Calculated properties

According to DFT (r2SCAN), InGa5P3Sb3 (space group P3m1) has a cell length a of 4.127 Å, a lattice constant c of 20.63 Å, a theoretical density of 5.030 g cm⁻³, a mean distance to the closest neighbouring atom of 2.492 Å, a shortest Ga–X distance (X in the first shell) of 2.371 Å and a largest Ga–ligand distance in the first coordination shell of 2.662 Å.
According to r²SCAN+D3(BJ), TiPt2Se5Te (space group Cm) (at 1.5 GPa) has a cell length a of 6.225 Å, a length of lattice vector b of 10.91 Å, a lattice constant c of 6.225 Å, a theoretical density of 7.947 g cm⁻³, a mean distance to the closest neighbouring atom of 2.502 Å and a shortest Te–X distance (X in the first shell) of 2.624 Å.
According to DFT (r2SCAN), Cs3PS3 (space group R3m) (under uniaxial strain of +0.75% in the [1-100] direction) has a cell length a of 10.95 Å, a lattice constant c of 7.009 Å, a theoretical density of 3.615 g cm⁻³, a mean distance to the closest neighbouring atom of 2.699 Å, a shortest Cs–X distance (X in the first shell) of 3.464 Å and a largest Cs–ligand distance in the first coordination shell of 4.414 Å.
According to DFT (r2SCAN), Ca2Cu2PAs (space group P-6m2) has a cell length a of 4.087 Å, a lattice constant c of 7.918 Å, a theoretical density of 4.540 g cm⁻³, a mean distance to the closest neighbouring atom of 2.593 Å, a shortest P–X distance (X in the first shell) of 2.359 Å and a largest P–ligand distance in the first coordination shell of 2.359 Å.